* Co3PdGe4 in C2/m: GGA-PBE ΔHf -0.2 eV per atom
* 2H-tin disulfide in No. 164, nanosheet, 5L: PBE0@PBE calculated band-gap energy 2.9 eV; vs expt.: SnS2 (P-3m1): band gap 2.27 eV (monolayer)
* Au-Cu-Sn compound Au5CuSn6 in No. 164, (10-10) surface plane, 7.5 Å thick: r2SCAN meta-GGA (remark: doubtful: it includes the strain energy of another functional's geometry) E_surf 0.7 J/m²
* MoSiC2 in No. 186, P-for-C substitution (3-fold site), 25% P substitution: r2SCAN meta-GGA mean density of states in a window of roughly ±0.4 eV centred on EF 0.525 states/eV per atom